At the r²SCAN level, Hf0.5Zr0.5O2 with the monoclinic P21/c structure, Ga acceptors on 6.25% of the cation sublattice, O-site vacancies (1.56%) providing charge compensation (stress-free, one quasi-random Hf15Zr15Ga2O63 cell) shows a mean static permittivity (at fixed strain) of 18.6, a lowest principal static permittivity (at fixed strain) of 15.7, a middle principal static permittivity (at fixed strain) of 19.3 and a highest principal static permittivity (at fixed strain) of 20.9.
At the HSE06 level, Pca2₁ HfO2 with 6.25% Mn on cation sites, compensated by vacancies on 3.12% of O sites (stress-free, one quasi-random Hf30Mn2O62 cell) shows a mean static permittivity (at fixed strain) of 20.5, a static permittivity along the long axis a (at fixed strain) of 18.2, a static permittivity along b (at fixed strain) of 21.3 and a static permittivity along the polar axis c (at fixed strain) of 22.0.
At the r2SCAN+rVV10 level, t-HfO2 (space group P42/nmc) co-doped with 3.12% Y and 3.12% Sc on cation sites plus 1.56% compensating V_O per O site (stress-free, one quasi-random Hf30YScO63 cell) (remark: this method missed its lab check; the tetragonal cell is distorted, and is tetragonal only on average) shows a mean static permittivity (at fixed strain) of 36.4, a lowest principal static permittivity (at fixed strain) of 19.3, a middle principal static permittivity (at fixed strain) of 40.8 and a highest principal static permittivity (at fixed strain) of 49.3.
According to PBEsol, rutile TiO2 with 1 Al for Ti and 1 interstitial H in 16 formula units (lowest arrangement found, stress-free, space group P1, the ideal rutile cell's axes a ≤ b, single domain at 0 K and fixed strain) (remark: the same calculation in r2SCAN+rVV10 missed its lab check; the rutile cell can't hold a distortion that may lower it; functionals disagree over twofold along one direction; the cell is polar, so this may be a frozen ferroelectric's response; undoped rutile TiO2 comes out much too soft) has a mean static permittivity of 273, a static permittivity along a of 151, a static permittivity along b of 201 and a static permittivity along c of 468.
At the r2SCAN+rVV10 level, polar orthorhombic (Pca21) ZrO2 with Si on 6.25% of the cation sites (stress-free, one quasi-random Zr30Si2O64 cell) shows a mean static permittivity (at fixed strain) of 26.8, a static permittivity along the long axis a (at fixed strain) of 19.7, a static permittivity along b (at fixed strain) of 29.1 and a static permittivity along the polar axis c (at fixed strain) of 31.6.
According to LDA, polar orthorhombic (Pca21) HfO2 with Er on 6.25% of the cation sites and compensating vacancies on 1.56% of the O sites ((001) film at 0% biaxial strain, one quasi-random Hf30Er2O63 cell) (remark: not checked against measurements) has a mean static permittivity (at fixed strain) of 21.1, a static permittivity normal to the film (at fixed strain) of 21.6, a mean optical permittivity of 5.09, a static permittivity along the long axis a (at fixed strain) of 18.8, a static permittivity along b (at fixed strain) of 22.8 and a static permittivity along the polar axis c (at fixed strain) of 21.6.
According to LDA, ZrO2 with the monoclinic P21/c structure, Sc acceptors on 6.25% of the cation sublattice, O-site vacancies (1.56%) providing charge compensation (clamped to the polar phase's (111) plane at +2% biaxial strain, in its own lowest orientation, one quasi-random Zr30Sc2O63 cell) (remark: not checked against measurements) has a mean static permittivity (at fixed strain) of 20.5, a static permittivity normal to the film (at fixed strain, with its long axis at about 55° to the film's normal, its twofold axis at about 55° to the film's normal and the normal within its obtuse angle) of 21.0, a mean optical permittivity of 5.41, a lowest principal static permittivity (at fixed strain) of 17.8, a middle principal static permittivity (at fixed strain) of 21.4 and a highest principal static permittivity (at fixed strain) of 22.3.
According to HSE06, Si:Hf0.5Zr0.5O2, tetragonal P42/nmc, 3.12% cation-site substitution with 1.56% O-site vacancies that are not charge-compensated (stress-free, one quasi-random Zr16Hf15SiO63 cell) (remark: the same calculation in r2SCAN+rVV10 missed its lab check; functionals disagree widely) has a mean static permittivity (at fixed strain) of 62.6, a lowest principal static permittivity (at fixed strain) of 20.5, a middle principal static permittivity (at fixed strain) of 69.3 and a highest principal static permittivity (at fixed strain) of 97.9.